Computed values

reaction HF + In(OH)2(OGa(OH)2(H2O))(H2O) → GaF(OH)2(H2O) + In(OH)3(H2O) in water, undissociated molecules at 1 mol/L in pure water, no explicit solvent | ωB97M-V/C-PCM//B3LYP-D4 (remark: checked against only a few measurements) | Gibbs energy of reaction at 25 °C: 2.6 kJ/mol
amorphous InGaZnO4, O atom (bonded to 2 In and 1 Ga; to 2 In, 1 Ga and 1 Zn without the defect; 1.80 Å from the defect) at interstitial H (charge +1; as a hydroxyl; nearest metals Zn at 2.5 Å, In at 2.6 Å, Ga at 3.0 Å, In at 3.0 Å and In at 3.2 Å) | LAK on r2SCAN geometries (remark: such values missed their lab check; a learned potential made the glass; includes a lasting rearrangement of the glass; the sign means little, as η is near 1) | quadrupole coupling C_Q of ¹⁷O: 3.43 MHz
an adatom of Ni on free-standing monolayer 1T-PtSe2 | rev-vdW-DF2 (remark: not checked against measurements) | formation energy when neutral (from fcc Ni): 1.89 eV
the reaction HI* + O* → OH* + I* on Al/Ir-terminated IrAl(110) | RPBE//rev-vdW-DF2 (remark: the top lies below the separated reactants or products) | activation barrier from the separately adsorbed reactants: -0.03 eV